Simulation summary

Compound; System; Functional; Remark; Relative enthalpy at 298 K (vs. separated reactants) [kJ mol⁻¹]
pre-reactive complex for the protonolysis reaction IrF6 + HI → IrF5I + HF in the gas phase; spin-3/2 state; PBE0-D3(BJ)//ωB97X-D3(BJ); "not checked against measurements; strong spin-orbit coupling is left out"; 5.9
pre-reactive complex for the protonolysis reaction MoOCl4 + N2H4 → MoO(NH2NH)Cl3 + HCl in the gas phase; singlet state; ωB97M-V//ωB97X-D3(BJ); not checked against measurements; -92.3
the reactant complex of the gas-phase reaction Si(CH3)2(N(CH3)2)2 + Si(OH)(NH2)3 → Si(CH3)2(N(CH3)2)(OSi(NH2)3) + HN(CH3)2; "singlet; second reactant: a molecular model of a silanol on nitride; surface modeled: silicon nitride"; PW6B95-D3(BJ)//ωB97X-D3(BJ); not checked against measurements; -31.9
reactant complex (RC) for the ligand-exchange reaction TiBr4 + SiH3N(CH3)2 → Ti(N(CH3)2)Br3 + SiH3Br in the gas phase; singlet state; PBE0-D3(BJ)//ωB97X-D3(BJ); not checked against measurements; -36.8
an intermediate of the gas-phase ligand exchange B(CH3)3 + BH3 → BH(CH3)2 + BH2CH3; singlet, with both the old and the new bonds; PBE0-D3(BJ)//ωB97X-D3(BJ); not checked against measurements; -95.2
the reactant complex of the gas-phase ligand exchange Al(CH3)2Cl + SiH3N(CH3)2 → Al(N(CH3)2)(CH3)2 + SiH3Cl; singlet; ωB97M-V//ωB97X-D3(BJ); not checked against measurements; -112.7
the product complex of the gas-phase ligand exchange RuF5 + AlH(CH3)2 → RuHF4 + Al(CH3)2F; quartet; PBE0-D3(BJ)//ωB97X-D3(BJ) (ωB97X-V for some structures); not checked against measurements; -441.6
initial complex of MoOCl3 with SiH(CH3)3 on the gas-phase ligand-exchange pathway to MoH(O)Cl2 + SiCl(CH3)3; doublet spin state; PBE0-D3(BJ)//ωB97X-D3(BJ); not checked against measurements; -56.6
the reactant complex of the gas-phase ligand exchange CrO2Cl2 + AlH3 → CrH(O)2Cl + AlH2Cl; singlet; PW6B95-D3(BJ)//ωB97X-D3(BJ); not checked against measurements; -47.1
intermediate in the gas-phase formation of InHF2 and BH2F from InF3 and BH3 via ligand exchange; total spin 0, having both the existing and the new bonds; r2SCAN-D4//ωB97X-D3(BJ); not checked against measurements; -133.9
pre-reaction complex of the gas-phase reaction HfI4 + SiH3OSiOSiH3 → Hf(SiI(OSiH3)2)I3; "singlet; second reactant: a molecular model of a twofold Si, which is a silylene; surface modeled: silica"; ωB97M-V//ωB97X-D3(BJ); not checked against measurements; -63.5
pre-reaction complex of the gas-phase oxidative addition CoCl2 + NH3 → CoH(NH2)Cl2; spin-3/2 state; r2SCAN-D4//ωB97X-D3(BJ); not checked against measurements; -115.2